Simulation summary

Within r2SCAN molecular dynamics, one impact of a neutral 5 eV H atom on Si(100)-(2×1) with F-saturated dimers (1 F on each dimer Si) (incident along the normal, aimed at a point 0.1 Å from the highest Si atom, on a line that passes 0.59 Å from F 1.5 Å above the top and 0.10 Å from Si at the top, slab at 0 K) (remark: the total energy wasn't well conserved; one trajectory, not a mean) is found to have a kinetic energy of the atoms that stay (at the run's end, after 148 fs) of 0.63 eV, a gain in potential energy (at the run's end, after 148 fs) of 1.30 eV and an energy carried off by the damping that stands for the surrounding solid (at the run's end, after 148 fs) of 0.04 eV.